Task: estimate the PET-OMat-S (machine-learned potential) result for AlAs3Ga3P (Amm2).
Answer: lowest zone-center optical phonon frequency (negative if imaginary) 57.92 cm⁻¹

Task: estimate the r2SCAN result for Al4As4MgSe (R3m) (on the lattice of CdAl4As4Se) (remark: without LO-TO splitting).
Answer: ω_max(Γ) 381 cm⁻¹

Task: estimate the optB86b-vdW result for Hf4Mo (R-3m).
Answer: D(E) averaged from about 0.2 eV below to about 0.2 eV above E_F 0.876 states/eV per atom

Task: estimate the LDA result for AuPS2 (Cm).
Answer: lowest zone-center optical phonon frequency (negative if imaginary) 79.21 cm⁻¹

Q: What does PET-OMAD-S (machine-learned potential) give for Ca3Zn2Ga (P4/mmm)?
A: The Hill shear modulus is 23.76 GPa, the Young's modulus (Voigt–Reuss–Hill average) is 58.87 GPa, the C11 is 54.73 GPa, the C12 is 29.16 GPa, the C13 is 28.21 GPa and the C33 is 57.33 GPa.

Q: What does r2SCAN give for AlIr3Ta (Cmcm)?
A: The atomic volume is 14.9 A^3/atom.

Task: estimate the optB88-vdW result for Ba2LaO6Sb (Fm-3m) (on the lattice of Ba2YSbO6).
Answer: calculated minimum direct band gap 4.631 eV

Task: estimate the r2SCAN result for Sc2GaAlN4 (C2/m).
Answer: m_h* (harmonic average over directions) 0.601 m0

Task: estimate the r2SCAN result for AsIn4P3 (P3m1) (+2.4% uniaxial strain along [0001]) (remark: without LO-TO splitting).
Answer: ω_max(Γ) 322 cm⁻¹

Q: What does PET-OMAD-S (machine-learned potential) give for CsTl2I3 (P-3m1)?
A: The C44 is 11.42 GPa, the Poisson's ratio (Voigt–Reuss–Hill average) is 0.334, the polycrystalline longitudinal elastic wave velocity v_l is 1.949 km s⁻¹, the polycrystalline shear wave velocity is 0.973 km s⁻¹ and the Θ_D (elastic) is 91.42 K.

Task: estimate the SevenNet-l3i5 (machine-learned potential) result for MoPt2Ru4Ta (I4/mmm) (remark: without LO-TO splitting).
Answer: ω_max(Γ) 207 cm⁻¹

Task: estimate the PBEsol result for Hg4MgS4Se (R3m).
Answer: ΔH_f -0.41 eV/atom